Computed values

compound & symmetry & experimental value & functional & result \\
\hline
Fe7CoN2 & Fm-3m & - & r2SCAN & volume 10.8 Å³/atom \\
Y4Si3S12 & R3c & density = 3.5 g/cm³ (trigonal, X-ray density) & r2SCAN & energy above hull 16 meV/atom; cohesive energy 5.09 eV/atom; density 3.42 g/cm³ \\
PbTi2O5 & Pmmn & - & HSE06 & calculated band gap 3.76 eV \\
TiNb15 & Pm-3m & - & r2SCAN & mean Bader basin volume (Ti) 12.2 Å³; mean Bader basin volume (Nb) 18.4 Å³ \\